First-principles data

| formula | symmetry | lab value | functional | result |
|---|---|---|---|---|
| Zn₂GaSbO₆ | R3 | - | r2SCAN, averaged at 300 K | average hole effective mass 3.37 m₀ |
| MgSb₂O₆ (magnesium antimonate) | P312 | - | a calculation of effective masses (r2SCAN on HSE06's structure, without spin-orbit coupling) | average hole effective mass 2.87 m₀; electron density-of-states effective mass 0.25 m₀; smallest principal value of the conduction-band effective mass tensor 0.25 m₀; electron effective mass in the heaviest direction 0.27 m₀; energy separation to the next conduction band at the CBM 5.00 eV; hole density-of-states effective mass 6.84 m₀ |
| BiSI (bismuth sulfoiodide) | Pmmn | - | a calculation of effective masses (r2SCAN on HSE06+D3's structure, without spin-orbit coupling) | average hole effective mass 0.53 m₀; electron density-of-states effective mass 0.95 m₀; smallest principal value of the conduction-band effective mass tensor 0.07 m₀; electron effective mass in the heaviest direction 2.79 m₀; energy separation to the next conduction band at the CBM 0.00 eV; hole density-of-states effective mass 1.82 m₀ |
| LiReO₄ (lithium perrhenate) | P4̄2₁m | - | r2SCAN, averaged at 300 K | average hole effective mass 2.29 m₀ |
| LiCuZrI6 | P3 | - | r2SCAN+D4, averaged at 300 K | average hole effective mass 1.34 m₀ |
| SrGeN2 | I-42d | - | r2SCAN, averaged at 300 K | average hole effective mass 1.45 m₀ |
| Ba₂Mg₃MnSb₄ | P3m1 | - | r2SCAN+rVV10, averaged at 300 K | average hole effective mass 0.52 m₀ |
| TlCuHfSe3 | Cmcm | - | r2SCAN, averaged at 300 K | average hole effective mass 0.54 m₀ |
| Li3MnBr5 | P1 | - | r2SCAN+U, averaged at 300 K | average hole effective mass 2.56 m₀ |
| Hg₂AsCl | P2/m | - | r2SCAN+D4, averaged at 300 K | average hole effective mass 0.32 m₀ |
| MoTeS | P63mc | - | a calculation of effective masses (r2SCAN on HSE06+D3's structure, without spin-orbit coupling) | average hole effective mass 0.85 m₀; electron density-of-states effective mass 1.68 m₀; smallest principal value of the conduction-band effective mass tensor 0.47 m₀; electron effective mass in the heaviest direction 0.53 m₀; energy separation to the next conduction band at the CBM 0.77 eV; hole density-of-states effective mass 0.97 m₀ |
| alpha-SnO | P4/nmm | - | r2SCAN, averaged at 300 K | average hole effective mass 1.36 m₀ |
| CaMnSn | P4/nmm | - | r2SCAN+rVV10, averaged at 300 K | average hole effective mass 0.45 m₀ |
| Ga2GeO5 | C2/c | - | r2SCAN, averaged at 300 K | average hole effective mass 2.53 m₀ |
| CdS (cadmium sulphide) | Pm3̄n | CdS (wurtzite, P63mc): hole mass = 0.8 m_e | r2SCAN, averaged at 300 K | average hole effective mass 0.78 m₀ |
| Ag2PtBr6 | P-3 | - | r2SCAN+rVV10, averaged at 300 K | average hole effective mass 2.34 m₀ |